Simulation summary

formula	symmetry	case	theory	minimum energy cost of exchanging two atoms (MLIP) [eV]	ML-potential energy of the most stable other small-cell ordering relative to this one [meV per atom]
NaGa2Al2	I4/mmm	pair: Al Ga	a learned potential	0.28	50